r²SCAN gives La₈AgSn₂ [C2/m] a maximum ρλ over the transport axes of 45.7 ×10⁻¹⁶ Ω m². r²SCAN gives Ti3IrS6 [R-3] a maximum ρλ over the transport axes of 32.1 ×10⁻¹⁶ Ω m². r²SCAN gives BaCaAuSi₃ [Fmmm] a maximum ρλ over the transport axes of 127 ×10⁻¹⁶ Ω m². r²SCAN predicts that CeGa [Cmcm] has a maximum ρλ over the transport axes of 33.1 ×10⁻¹⁶ Ω m² and a spin polarization P of the electric current of -1 %. r²SCAN predicts that Pd₅Au₂Te [I4/mmm] has a maximum ρλ over the transport axes of 11.8 ×10⁻¹⁶ Ω m². r²SCAN gives HfNbFeSi₂ [C2/m] a maximum ρλ over the transport axes of 38.0 ×10⁻¹⁶ Ω m². r²SCAN gives La₅IrIn₂ [Pbam] a maximum ρλ over the transport axes of 32.2 ×10⁻¹⁶ Ω m². r²SCAN gives V3Fe2Al2 [R-3m] a maximum ρλ over the transport axes of 120 ×10⁻¹⁶ Ω m².